Calculated properties

Task: estimate the HSE06 ΔSCF on r2SCAN geometries result for an O atom (neighbours Ga at 1.91 Å (which has 4 O), In at 2.20 Å (4 O), In at 2.22 Å (6 O), In at 2.25 Å (5 O); 2.92 Å from the defect) at an O vacancy holding two H (charge 0; as two H on metals; the missing O was bonded to 3 Ga; nearest metals Ga at 1.6 Å, Ga at 2.1 Å, Ga at 2.8 Å, Ga at 2.9 Å and Zn at 3.3 Å) in amorphous InGaZnO₄ generated with a cooling rate of 3 K/ps (remark: not checked against measurements; a learned potential made the glass; includes a lasting rearrangement of the glass).
Answer: core-level O 1s binding-energy shift (relative to its element's mean in the defect-free film) 0.25 eV

Q: What does HSE06 on r2SCAN+rVV10 geometries give for Ti-doped t-Hf₀.₅Zr₀.₅O₂ (P42/nmc, 6.25% Ti on cation sites) (film constrained in plane to the (111) net of the polar phase, biaxially strained by +2%, own lowest-energy orientation, alloy modeled by one Hf₁₅Zr₁₅Ti₂O₆₄ SQS) (remark: not checked against measurements; the tetragonal cell is distorted, and is tetragonal only on average)?
A: The calculated band gap (counting any defect levels) is 5.10 eV.

Task: estimate the BEEF-vdW on rev-vdW-DF2 geometries result for an ordered monolayer of the alkene C6H12 (Si-H* + R-CH=CH2 → Si-CH2CH2R*, R = butyl) on H-passivated Si(111) surface with one H per top-layer Si (grafting density 5.21 molecules/nm², 2 per simulation cell) (remark: not checked against measurements).
Answer: reaction energy per molecule (from the uncoated surface and the gas, negative if favourable) -0.91 eV

Q: What does rev-vdW-DF2//r2SCAN+rVV10 give for the reaction Ru(dmbd)(CO)3 → Ru(dmbd)(CO)2* + CO* (Ru(dmbd)(CO)3 = tricarbonyl(2,3-dimethylbutadiene)ruthenium) on pristine Co(0001) (supercell area of 0.84 nm²) (remark: not checked against measurements)?
A: The reaction energy (from the separated reactants to the adsorbed products, with the surface annealed) is -3.15 eV.

Task: estimate the DFT-HSE06 result for the Co_{Ge} defect in rhombohedral germanium(II) telluride (Δμi = 0 for all elements, relative to the elemental phases) (remark: a hybrid suits this metal reservoir poorly; not checked against measurements).
Answer: formation energy with Fermi level in mid gap -0.47 eV, most stable charge with Fermi level in mid gap -1 e, formation energy with Fermi level at valence band top (charge 0) -0.30 eV and formation energy with Fermi level at valence band top (charge -1) -0.10 eV

Task: estimate the DFT-HSE06 result for the Mo_{Al} defect in alpha-aluminum(III) oxide in R-3c (global-minimum configuration found for each charge state) (remark: the supercell may bias an open shell's anisotropy; not checked against measurements).
Answer: change in formation energy at a hydrostatic volume change of -1.5% (charge +1, Fermi level at the valence band top) 196 meV, change in formation energy at a hydrostatic volume change of +1.5% (charge +1, Fermi level at the valence band top) -188 meV, change in formation energy at -2% biaxial strain in the (001) plane (charge +1, Fermi level at the valence band top) 461 meV, change in formation energy at +2% biaxial strain in the (001) plane (charge +1, Fermi level at the valence band top) -232 meV, change in formation energy at -1% strain under uniaxial stress along [100] (charge +1, Fermi level at the valence band top) 77 meV and change in formation energy at +1% strain under uniaxial stress along [100] (charge +1, Fermi level at the valence band top) -52 meV

Task: estimate the ωB97X-D3(BJ) result for the transition state of the gas-phase reaction RuCp2 + Si(NH2)4 → Ru(NHSi(NH2)3)Cp + CpH (singlet path; second reactant: a molecular model of an amino group; surface modeled: silicon nitride) (remark: another of the model's groups binds in the highest saddle, which may lie too low).
Answer: Ru-C distance (breaking bond) 2.38 Å, Ru-C Mayer bond order (breaking bond) 0.91, H-N distance (breaking bond) 1.40 Å, H-N Mayer bond order (breaking bond) 0.29, Ru-N distance (forming bond) 2.14 Å and Ru-N Mayer bond order (forming bond) 0.49

Q: What does HSE06 ΔSCF on r2SCAN+rVV10 geometries give for a Cl atom (bonded to Si) of intact adsorbed SiCl4 on hydroxylated monoclinic HfO2(-111), with 2.3 terminal OH and 2.3 bridging OH per nm² (coverage 0.76 per nm²) (remark: its lab check passed, but had no case like this; at best metastable, as a reacted form is lower)?
A: The core-level Cl 2p3/2 binding energy (from the vacuum level of the adsorbate-free surface, calibrated to one measured line) is 204.90 eV.

Q: What does scalar-relativistic r2SCAN give for a two-atom system of uncharged Se and Ba in free space (state: lowest found, energy reference: free atoms) (remark: not checked against measurements)?
A: The interaction energy (0.7 Å apart) is 920.3 eV, the interaction energy (0.8 Å apart) is 556.8 eV, the interaction energy (0.9 Å apart) is 350.3 eV, the interaction energy (1 Å apart) is 230.4 eV, the interaction energy (1.1 Å apart) is 156.0 eV and the interaction energy (1.2 Å apart) is 106.9 eV.

Q: What does scalar-relativistic r2SCAN give for a two-atom system of uncharged Br and Pt in free space (unrestricted formalism, lowest electronic state obtained)?
A: The net number of unpaired spins (0.8 Å apart) is 1, the net number of unpaired spins (0.9 Å apart) is 1, the net number of unpaired spins (1 Å apart) is 1, the net number of unpaired spins (1.1 Å apart) is 1, the net number of unpaired spins (1.2 Å apart) is 1 and the net number of unpaired spins (1.3 Å apart) is 1.

Q: What does DFT-r2SCAN give for a Ga atom (neighbours O at 1.86, 1.88, 1.88 and 1.90 Å; nearest metal Ga at 2.89 Å; 4.12 Å from the defect) at an O vacancy holding one H (charge 0; as H on metal; the missing O was bonded to 2 Ga; nearest metals Ga at 1.2 Å, Ga at 2.2 Å, Ga at 3.2 Å, Ga at 3.5 Å and Ga at 3.5 Å) in amorphous Ga₂O₃ (remark: a learned potential made the glass; this form is never the stable one in HSE06)?
A: The net s spin on the atom (in its PAW sphere) is 0.005 electrons, the net p spin on the atom (in its PAW sphere) is 0.004 electrons and the net d spin on the atom (in its PAW sphere) is 0.000 electrons.

Q: What does PBEsol on r2SCAN geometries give for an interstitial Na in organosilicate glass (SiCOH) with CH₂ making up a quarter of the inter-silicon bridges (net charge 0, mean of per-cell minimum-energy sites) (remark: not checked against measurements; the glass is a bond-switching model; charge or spin leaves the guest in some cells)?
A: The solution energy (against bulk Na) is 0.81 eV and the solution energy (against a free Na atom) is -0.34 eV.